Q: What does DFT-PBEsol give for the band of the bend of OH bonded to Si (mixed with the Si-O stretch of OH bonded to Si; motion of the slab's own bonds; 2 modes per cell) at the reacting site after the step O-Hf(C5H5)(NMe2)2* → O-HfH(C5H5)(NMe2)* + MeN=CH2 (earlier: HfCp(NMe2)3 binds at O-H and loses NMe2 as HNMe2) on (101) surface of α-cristobalite SiO2 with 4.9 Q³ silanols/nm² (A_cell = 1.6 nm²) (remark: not checked against measurements; the product may have lower forms; rough, from few k-points)?
A: The infrared intensity (per cell, summed over both in-plane directions) is 83 km/mol.

Task: estimate the rev-vdW-DF2 result for the band of the umbrella of CH3 bonded to C (one mode per cell) at the reacting site after the step Si-H* + Si(nPr)Cl3 → Si-Si(nPr)Cl2* + HCl on Si(100)-(2×1), with one H on each dimer atom (1.2 nm² cell) (remark: not checked against measurements; the product may have lower forms).
Answer: infrared intensity (per cell, field normal to the surface) 2.3 km/mol